Relaxed structures from a DFT study of Ir(C2H4) adsorbed on Ir(100)

They can include metastable forms and reference structures, such as a clean host or a free molecule. Learned potentials proposed many of the starting structures, and made any amorphous part.

A slab (C2H4Ir81), relaxed in rev-vdW-DF2 with the first 48 atoms held:
87
Lattice="10.9144 0 0 0 10.9144 0 0 0 25" pbc="T T F"
Ir 0 0 6
Ir 2.729 0 6
Ir 5.457 0 6
Ir 8.186 0 6
Ir 0 2.729 6
Ir 2.729 2.729 6
Ir 5.457 2.729 6
Ir 8.186 2.729 6
Ir 0 5.457 6
Ir 2.729 5.457 6
Ir 5.457 5.457 6
Ir 8.186 5.457 6
Ir 0 8.186 6
Ir 2.729 8.186 6
Ir 5.457 8.186 6
Ir 8.186 8.186 6
Ir 1.364 1.364 7.929
Ir 4.093 1.364 7.929
Ir 6.822 1.364 7.929
Ir 9.55 1.364 7.929
Ir 1.364 4.093 7.929
Ir 4.093 4.093 7.929
Ir 6.822 4.093 7.929
Ir 9.55 4.093 7.929
Ir 1.364 6.822 7.929
Ir 4.093 6.822 7.929
Ir 6.822 6.822 7.929
Ir 9.55 6.822 7.929
Ir 1.364 9.55 7.929
Ir 4.093 9.55 7.929
Ir 6.822 9.55 7.929
Ir 9.55 9.55 7.929
Ir 0 0 9.859
Ir 2.729 0 9.859
Ir 5.457 0 9.859
Ir 8.186 0 9.859
Ir 0 2.729 9.859
Ir 2.729 2.729 9.859
Ir 5.457 2.729 9.859
Ir 8.186 2.729 9.859
Ir 0 5.457 9.859
Ir 2.729 5.457 9.859
Ir 5.457 5.457 9.859
Ir 8.186 5.457 9.859
Ir 0 8.186 9.859
Ir 2.729 8.186 9.859
Ir 5.457 8.186 9.859
Ir 8.186 8.186 9.859
Ir 1.364 1.365 11.825
Ir 4.094 1.364 11.817
Ir 6.822 1.361 11.814
Ir 9.55 1.365 11.818
Ir 1.364 4.086 11.823
Ir 4.096 4.096 11.823
Ir 6.822 4.09 11.82
Ir 9.547 4.096 11.823
Ir 1.364 6.824 11.82
Ir 4.088 6.816 11.823
Ir 6.822 6.824 11.81
Ir 9.555 6.816 11.823
Ir 6.822 9.55 11.816
Ir 1.364 9.555 11.818
Ir 4.095 9.551 11.813
Ir 9.548 9.551 11.813
Ir 5.457 2.724 13.636
Ir 8.186 2.724 13.636
Ir 5.466 5.464 13.64
Ir 8.177 5.464 13.64
Ir 2.733 8.193 13.637
Ir 5.458 8.187 13.638
Ir 8.185 8.187 13.638
Ir 10.91 8.193 13.637
Ir 2.735 10.91 13.639
Ir 5.46 10.91 13.639
Ir 8.183 10.91 13.639
Ir 10.908 10.91 13.639
Ir 2.766 2.716 13.708
Ir 10.878 2.716 13.708
Ir 2.748 5.483 13.685
Ir 10.895 5.484 13.685
Ir 1.363 4.002 15.368
H 0.426 6.129 16.826
H 2.267 6.139 16.831
C 1.35 5.548 16.878
C 1.356 4.244 17.452
H 0.435 3.819 17.865
H 2.28 3.83 17.871

A slab (C2H4Ir81), relaxed in rev-vdW-DF2 with the first 48 atoms held:
87
Lattice="10.9144 0 0 0 10.9144 0 0 0 25" pbc="T T F"
Ir 0 0 6
Ir 2.729 0 6
Ir 5.457 0 6
Ir 8.186 0 6
Ir 0 2.729 6
Ir 2.729 2.729 6
Ir 5.457 2.729 6
Ir 8.186 2.729 6
Ir 0 5.457 6
Ir 2.729 5.457 6
Ir 5.457 5.457 6
Ir 8.186 5.457 6
Ir 0 8.186 6
Ir 2.729 8.186 6
Ir 5.457 8.186 6
Ir 8.186 8.186 6
Ir 1.364 1.364 7.929
Ir 4.093 1.364 7.929
Ir 6.822 1.364 7.929
Ir 9.55 1.364 7.929
Ir 1.364 4.093 7.929
Ir 4.093 4.093 7.929
Ir 6.822 4.093 7.929
Ir 9.55 4.093 7.929
Ir 1.364 6.822 7.929
Ir 4.093 6.822 7.929
Ir 6.822 6.822 7.929
Ir 9.55 6.822 7.929
Ir 1.364 9.55 7.929
Ir 4.093 9.55 7.929
Ir 6.822 9.55 7.929
Ir 9.55 9.55 7.929
Ir 0 0 9.859
Ir 2.729 0 9.859
Ir 5.457 0 9.859
Ir 8.186 0 9.859
Ir 0 2.729 9.859
Ir 2.729 2.729 9.859
Ir 5.457 2.729 9.859
Ir 8.186 2.729 9.859
Ir 0 5.457 9.859
Ir 2.729 5.457 9.859
Ir 5.457 5.457 9.859
Ir 8.186 5.457 9.859
Ir 0 8.186 9.859
Ir 2.729 8.186 9.859
Ir 5.457 8.186 9.859
Ir 8.186 8.186 9.859
Ir 1.362 1.364 11.81
Ir 4.096 1.364 11.82
Ir 6.825 1.364 11.814
Ir 9.551 1.364 11.816
Ir 1.369 4.098 11.823
Ir 4.09 4.09 11.823
Ir 6.821 4.092 11.817
Ir 9.549 4.091 11.813
Ir 1.362 6.821 11.82
Ir 4.1 6.822 11.823
Ir 6.821 6.822 11.825
Ir 9.546 6.822 11.818
Ir 1.37 9.545 11.823
Ir 4.09 9.553 11.823
Ir 6.822 9.551 11.817
Ir 9.55 9.552 11.813
Ir 2.722 0.009 13.64
Ir 5.462 0 13.636
Ir 8.191 0.003 13.639
Ir 10.913 0.001 13.638
Ir 2.722 2.72 13.64
Ir 5.462 2.729 13.636
Ir 8.191 2.726 13.639
Ir 10.913 2.728 13.638
Ir 8.191 5.451 13.639
Ir 10.907 5.453 13.637
Ir 8.191 8.192 13.639
Ir 10.907 8.19 13.637
Ir 2.702 5.438 13.686
Ir 5.47 5.42 13.708
Ir 2.702 8.205 13.686
Ir 5.47 8.223 13.707
Ir 4.186 6.821 15.368
H 2.067 5.886 16.836
H 2.049 7.726 16.831
C 2.644 6.812 16.881
C 3.95 6.825 17.452
H 4.379 5.908 17.87
H 4.362 7.753 17.863

A slab (C2H4Ir81), relaxed in rev-vdW-DF2 with the first 48 atoms held:
87
Lattice="10.9144 0 0 0 10.9144 0 0 0 25" pbc="T T F"
Ir 0 0 6
Ir 2.729 0 6
Ir 5.457 0 6
Ir 8.186 0 6
Ir 0 2.729 6
Ir 2.729 2.729 6
Ir 5.457 2.729 6
Ir 8.186 2.729 6
Ir 0 5.457 6
Ir 2.729 5.457 6
Ir 5.457 5.457 6
Ir 8.186 5.457 6
Ir 0 8.186 6
Ir 2.729 8.186 6
Ir 5.457 8.186 6
Ir 8.186 8.186 6
Ir 1.364 1.364 7.929
Ir 4.093 1.364 7.929
Ir 6.822 1.364 7.929
Ir 9.55 1.364 7.929
Ir 1.364 4.093 7.929
Ir 4.093 4.093 7.929
Ir 6.822 4.093 7.929
Ir 9.55 4.093 7.929
Ir 1.364 6.822 7.929
Ir 4.093 6.822 7.929
Ir 6.822 6.822 7.929
Ir 9.55 6.822 7.929
Ir 1.364 9.55 7.929
Ir 4.093 9.55 7.929
Ir 6.822 9.55 7.929
Ir 9.55 9.55 7.929
Ir 0 0 9.859
Ir 2.729 0 9.859
Ir 5.457 0 9.859
Ir 8.186 0 9.859
Ir 0 2.729 9.859
Ir 2.729 2.729 9.859
Ir 5.457 2.729 9.859
Ir 8.186 2.729 9.859
Ir 0 5.457 9.859
Ir 2.729 5.457 9.859
Ir 5.457 5.457 9.859
Ir 8.186 5.457 9.859
Ir 0 8.186 9.859
Ir 2.729 8.186 9.859
Ir 5.457 8.186 9.859
Ir 8.186 8.186 9.859
Ir 1.362 1.361 11.823
Ir 4.093 1.364 11.818
Ir 6.821 1.362 11.813
Ir 9.555 1.369 11.823
Ir 1.371 4.093 11.823
Ir 4.093 4.093 11.825
Ir 6.817 4.093 11.818
Ir 9.547 4.093 11.82
Ir 1.362 6.825 11.823
Ir 4.093 6.822 11.817
Ir 6.821 6.823 11.813
Ir 9.555 6.817 11.823
Ir 1.367 9.55 11.82
Ir 4.097 9.55 11.814
Ir 6.822 9.55 11.816
Ir 9.547 9.55 11.81
Ir 2.733 0 13.636
Ir 8.184 -0.001 13.638
Ir 5.462 2.723 13.639
Ir 8.178 2.724 13.637
Ir 5.462 5.463 13.639
Ir 8.179 5.461 13.637
Ir 2.734 8.186 13.636
Ir 5.462 8.189 13.639
Ir 8.184 8.186 13.638
Ir 10.908 8.194 13.64
Ir 5.462 10.912 13.639
Ir 10.908 10.906 13.64
Ir 2.741 2.692 13.709
Ir 10.887 2.709 13.685
Ir 2.741 5.495 13.708
Ir 10.889 5.476 13.686
Ir 1.456 4.091 15.368
H 10.254 3.141 16.831
H 10.225 4.982 16.828
C 10.825 4.071 16.879
C 1.215 4.092 17.452
H 1.649 3.177 17.871
H 1.621 5.022 17.865

A slab (C2H4Ir81), relaxed in rev-vdW-DF2 with the first 48 atoms held:
87
Lattice="10.9144 0 0 0 10.9144 0 0 0 25" pbc="T T F"
Ir 0 0 6
Ir 2.729 0 6
Ir 5.457 0 6
Ir 8.186 0 6
Ir 0 2.729 6
Ir 2.729 2.729 6
Ir 5.457 2.729 6
Ir 8.186 2.729 6
Ir 0 5.457 6
Ir 2.729 5.457 6
Ir 5.457 5.457 6
Ir 8.186 5.457 6
Ir 0 8.186 6
Ir 2.729 8.186 6
Ir 5.457 8.186 6
Ir 8.186 8.186 6
Ir 1.364 1.364 7.929
Ir 4.093 1.364 7.929
Ir 6.822 1.364 7.929
Ir 9.55 1.364 7.929
Ir 1.364 4.093 7.929
Ir 4.093 4.093 7.929
Ir 6.822 4.093 7.929
Ir 9.55 4.093 7.929
Ir 1.364 6.822 7.929
Ir 4.093 6.822 7.929
Ir 6.822 6.822 7.929
Ir 9.55 6.822 7.929
Ir 1.364 9.55 7.929
Ir 4.093 9.55 7.929
Ir 6.822 9.55 7.929
Ir 9.55 9.55 7.929
Ir 0 0 9.859
Ir 2.729 0 9.859
Ir 5.457 0 9.859
Ir 8.186 0 9.859
Ir 0 2.729 9.859
Ir 2.729 2.729 9.859
Ir 5.457 2.729 9.859
Ir 8.186 2.729 9.859
Ir 0 5.457 9.859
Ir 2.729 5.457 9.859
Ir 5.457 5.457 9.859
Ir 8.186 5.457 9.859
Ir 0 8.186 9.859
Ir 2.729 8.186 9.859
Ir 5.457 8.186 9.859
Ir 8.186 8.186 9.859
Ir 1.361 1.367 11.823
Ir 4.093 1.357 11.823
Ir 6.824 1.367 11.823
Ir 9.55 1.361 11.82
Ir 1.369 4.088 11.823
Ir 4.093 4.096 11.82
Ir 6.817 4.088 11.823
Ir 9.55 4.096 11.81
Ir 1.362 6.822 11.813
Ir 4.093 6.826 11.818
Ir 6.823 6.822 11.813
Ir 9.55 6.821 11.816
Ir 9.55 9.546 11.814
Ir 1.363 9.55 11.817
Ir 4.093 9.55 11.825
Ir 6.822 9.55 11.817
Ir 8.194 2.735 13.64
Ir 10.906 2.735 13.64
Ir -0.001 5.459 13.638
Ir 2.725 5.465 13.637
Ir 5.461 5.465 13.637
Ir 8.187 5.459 13.638
Ir 2.722 8.181 13.639
Ir 5.463 8.181 13.639
Ir 8.189 8.181 13.639
Ir 10.912 8.181 13.639
Ir 0 10.91 13.635
Ir 8.185 10.91 13.636
Ir 2.71 2.755 13.685
Ir 5.476 2.755 13.686
Ir 2.691 10.902 13.708
Ir 5.494 10.902 13.708
Ir 4.091 1.272 15.368
H 3.167 3.404 16.828
H 5.008 3.4 16.836
C 4.086 2.816 16.88
C 4.08 1.511 17.452
H 3.155 1.092 17.863
H 5 1.09 17.873

A slab (C2H4Ir81), relaxed in rev-vdW-DF2 with the first 48 atoms held:
87
Lattice="10.9144 0 0 0 10.9144 0 0 0 25" pbc="T T F"
Ir 0 0 6
Ir 2.729 0 6
Ir 5.457 0 6
Ir 8.186 0 6
Ir 0 2.729 6
Ir 2.729 2.729 6
Ir 5.457 2.729 6
Ir 8.186 2.729 6
Ir 0 5.457 6
Ir 2.729 5.457 6
Ir 5.457 5.457 6
Ir 8.186 5.457 6
Ir 0 8.186 6
Ir 2.729 8.186 6
Ir 5.457 8.186 6
Ir 8.186 8.186 6
Ir 1.364 1.364 7.929
Ir 4.093 1.364 7.929
Ir 6.822 1.364 7.929
Ir 9.55 1.364 7.929
Ir 1.364 4.093 7.929
Ir 4.093 4.093 7.929
Ir 6.822 4.093 7.929
Ir 9.55 4.093 7.929
Ir 1.364 6.822 7.929
Ir 4.093 6.822 7.929
Ir 6.822 6.822 7.929
Ir 9.55 6.822 7.929
Ir 1.364 9.55 7.929
Ir 4.093 9.55 7.929
Ir 6.822 9.55 7.929
Ir 9.55 9.55 7.929
Ir 0 0 9.859
Ir 2.729 0 9.859
Ir 5.457 0 9.859
Ir 8.186 0 9.859
Ir 0 2.729 9.859
Ir 2.729 2.729 9.859
Ir 5.457 2.729 9.859
Ir 8.186 2.729 9.859
Ir 0 5.457 9.859
Ir 2.729 5.457 9.859
Ir 5.457 5.457 9.859
Ir 8.186 5.457 9.859
Ir 0 8.186 9.859
Ir 2.729 8.186 9.859
Ir 5.457 8.186 9.859
Ir 8.186 8.186 9.859
Ir 1.355 1.371 11.816
Ir 4.085 1.362 11.801
Ir 6.833 1.376 11.822
Ir 1.368 4.096 11.81
Ir 4.096 4.093 11.811
Ir 9.551 4.094 11.811
Ir 1.368 6.826 11.803
Ir 4.097 6.819 11.808
Ir 6.828 6.813 11.816
Ir 9.553 6.825 11.81
Ir 6.82 9.542 11.801
Ir 1.362 9.555 11.808
Ir 4.095 9.553 11.815
Ir 9.55 9.554 11.811
Ir 9.54 1.388 11.85
Ir 6.845 4.083 11.85
Ir 0.009 0 13.634
Ir 2.726 2.73 13.625
Ir 2.727 5.469 13.633
Ir 5.457 5.466 13.634
Ir 0.012 8.184 13.633
Ir 2.73 8.187 13.631
Ir 5.454 8.184 13.631
Ir 8.187 8.183 13.625
Ir 2.727 10.911 13.631
Ir 5.441 10.898 13.635
Ir 0.034 2.727 13.692
Ir 5.389 2.737 13.653
Ir 0.017 5.474 13.679
Ir 8.183 5.492 13.692
Ir 8.194 10.847 13.653
Ir 7.765 2.308 14.269
Ir 9.372 3.918 15.204
C 7.624 2.167 16.412
H 7.87 1.122 16.637
H 6.574 2.395 16.634
C 8.601 3.162 16.95
H 9.453 2.738 17.507
H 8.159 4.018 17.485
